Calculated properties

Task: estimate the ωB97M-V//ωB97X-D3(BJ) result for gaseous NF2Br (name: bromodifluoroamine).
Answer: N 2p contribution to the orbital occupied by the extra electron in the fragmented anion 76 %, F 2p contribution to the orbital occupied by the extra electron in the fragmented anion 21 % and RMS radius of the excess-electron orbital in the fragmented anion 1.0 angstrom